Calculated properties

compound; symmetry; case; theory; remark; result; experimental value
ordered ScGa0.5Al0.5S3; Cm; -; revPBE; -; hole mass (harmonic mean over directions) 0.561 m_e; -
ordered Ge1.5SnSi0.5N4; Pm; -; PBEsol; -; "mean distance from Si to its 4 nearest neighbours 1.774 Å; mean distance from Sn to its 4 nearest neighbours 2.019 Å"; -
LiBiHf2O6; R3; point defect Cd_Li, sublattice concentration 1/4; PBEsol; -; "lattice constant a 5.609 Å; lattice constant c 14.08 Å; mean distance from the doped site to its 6 nearest neighbours 2.390 Å; change in volume per atom 0.192 %"; -
silver fluorosulfate; C2/m; 2D sheet, 2-layer-thick film; PBE+D3(BJ); -; "mean distance to the nearest neighbour 1.614 Å; height between the outermost atoms 12.30 Å; mean spacing of the layers 5.707 Å"; -
vacancy-ordered double perovskite Cs2PtBr6; Fm-3m; (110) surface, 11.7 Å film; PET-OMAD-S (machine-learned potential); -; surface energy 0.09 J/m2; -
ordered K0.5Na0.5Y2CuS4; Amm2; -; PBEsol; -; mean distance from Na to its 6 nearest neighbours 3.027 Å; -
MoTa3O8; Cm; -; PBE; -; net magnetic moment 0.18 μB/atom; -
HgTe; F-43m; -; PBE; -; "lattice constant a 6.652 Å; density 7.407 g/cm³; mean distance to the nearest neighbour 2.880 Å; mean distance from Te to its 4 nearest neighbours 2.880 Å"; a = 6.44 Å (sphalerite), density 8.09 g/cm³ (coloradoite, calculated from X-ray cell)
θ-CuGa2; -; point defect Cu_Ga^×, supercell of 24 atoms, under copper-rich conditions; MACE-MPA-0 (machine-learned potential); -; formation energy 0.06 eV; -
Cd2ZnSTe2; P3m1; (11-20) surface, 6.5 Å film; HSE06@PBE; -; electron affinity 3.51 eV; -
CdMgZn2Te4; Pm; -; PBEsol; -; formation energy -0.48 eV/atom; -
monoclinic LiYO2; -; point defect Li_Y^×, 32-atom cell, μi = μi(pure element); LDA; doubtful: it includes the strain energy of another functional's geometry; formation energy 9.33 eV; -
ordered In0.5Ga0.5S0.5Se0.5; R3m; 2D sheet, 2-layer-thick film; PBE+D3(BJ); -; "mean distance to the nearest neighbour 2.511 Å; height between the outermost atoms 13.13 Å; mean spacing of the layers 8.088 Å"; -
GeSiO4; P21/c; -; MACE-MPA-0+D3(BJ) (machine-learned potential); -; formation energy -2.39 eV/atom; -
fluorite CdF2; Fm-3m; -; PBE; -; lattice constant a 5.489 Å; a = 5.39 Å (cF12)
Sc2GaN3; P-3m1; -; HSE06; -; calculated band gap 1.92 eV; -